Sc3Sb (space group Cmcm); r2SCAN+rVV10; formation energy: -0.65 eV/atom
1T-TiSe2 (space group P-3m1); r2SCAN+rVV10; formation energy: -1.30 eV/atom
BiPuO4 (space group I41/amd); r2SCAN meta-GGA; formation energy: -2.31 eV/atom
LiCu2Sn (space group P63/mmc); DFT (PBEsol); formation energy: -0.20 eV/atom
Sr2AgZn7 (space group Amm2); r2SCAN+rVV10; formation energy: -0.22 eV/atom
Ca2BiCrO6 (space group Cmc21); r2SCAN+U; formation energy: -2.44 eV/atom
LiGe2N3 (space group Cmc21); HSE06 hybrid DFT; formation energy: -0.37 eV/atom
Sr2NbO4Cl (space group Pbcm); r2SCAN meta-GGA; formation energy: -3.13 eV/atom
PdRh2Se4 (space group C2/m); r2SCAN+rVV10; formation energy: -0.43 eV/atom
Nb11W5 (space group Pm-3m); r2SCAN meta-GGA; formation energy: -0.02 eV/atom
SrB4O7 (space group Pmn21); r2SCAN meta-GGA; formation energy: -2.82 eV/atom [lab value: formation enthalpy = -3332.6 kJ/mol (orthorhombic, 298 K)]
Rb3Ag3Bi2 (space group R-3m); r2SCAN+rVV10; formation energy: -0.30 eV/atom